| Compound | Symmetry | Functional | Result | experimental value |
|---|---|---|---|---|
| TlInI2 | Amm2 | r2SCAN+rVV10 shifted to the HSE06 gap | refractive index along the a axis at 589 nm 3.43; refractive index n_b at 589 nm 3.08; c-axis refractive index at 589 nm 3.13 | - |
| NbSbO4 | Cm | r2SCAN shifted to the HSE06 gap | c-axis refractive index at 589 nm 2.13; refractive index n_b at 589 nm 2.16; refractive index n at 589 nm for polarisation normal to (100) 2.25 | NbSbO4 (stibiocolumbite, Pna21): refractive index 2.44 (at 589 nm, middle principal value), refractive index 2.42 (at 589 nm, least principal value) |
| KCaBiF6 | P-6 | r2SCAN shifted to the HSE06 gap + spin-orbit coupling | ordinary index n_o at 589 nm (E ⊥ c) 1.69; c-axis refractive index at 589 nm 1.71 | - |
| Na2HoTmSe4 | P2/m | r2SCAN+rVV10 shifted to the HSE06 gap | refractive index at 589 nm normal to the ab plane 2.39; refractive index n_b at 589 nm 2.57; refractive index along the a axis at 589 nm 2.57 | - |
| C6H12ClCuNO5 | Cc | r2SCAN+rVV10 shifted to the HSE06 gap | refractive index n_b at 589 nm 1.64; refractive index along the a axis at 589 nm 1.65; refractive index at 589 nm normal to the ab plane 1.69 | - |
| BaUPO2 | Cmcm | r2SCAN shifted to the HSE06 gap | refractive index along the a axis at 589 nm 3.38; refractive index n_b at 589 nm 2.54; c-axis refractive index at 589 nm 3.26 | - |
| Y3ScS6 | R-3 | r2SCAN shifted to the HSE06 gap | ordinary index n_o at 589 nm (E ⊥ c) 2.50; c-axis refractive index at 589 nm 2.46 | - |
| CaHAt2 | P-1 | r2SCAN shifted to the HSE06 gap + spin-orbit coupling | refractive index at 589 nm for light polarized nearly perpendicular to the ab plane 2.08; n(589 nm) at 38° from the b axis 2.14; n(589 nm) at 39° from the a axis 2.15 | - |
| Ag3NbO4 | C2/c | r2SCAN shifted to the HSE06 gap | RI at 589 nm (almost normal to the bc plane) 2.32; refractive index n_b at 589 nm 2.37; index of refraction at 589 nm for light polarized 6° from the c-axis 2.46 | - |
| Tl2HBr3 | C2/c | r2SCAN+rVV10 shifted to the HSE06 gap | refractive index n_b at 589 nm 2.20; n(589 nm) at 14° from the a axis 2.21; index of refraction at 589 nm for light polarized 40° from the c-axis 2.42 | - |
| Tl2GeIBrCl2 | I4mm | r2SCAN+rVV10 shifted to the HSE06 gap | ordinary index n_o at 589 nm (E ⊥ c) 2.89; c-axis refractive index at 589 nm 2.69 | - |
| Ca3USc2P6 | C2/m | r2SCAN shifted to the HSE06 gap | refractive index n_b at 589 nm 4.15; refractive index at 589 nm for light polarized nearly perpendicular to the ab plane 4.20; n(589 nm) at 9° from the a axis 4.61 | - |